Calculated properties

| Compound | System | Theory | Remark | Transition level above valence band of amorphous Si3N4 (0/-1) [eV] |
|---|---|---|---|---|
| Si dangling bond (backed by three N) with added S near the interface of SiO2 on Si3N4 | within non-crystalline Si<sub>3</sub>N<sub>4</sub>, 2.0 Å from interface no. 1 | HISS | one site in one model; a lower structure may be missing; the same calculation in HSE06 missed its lab check | 1.99 |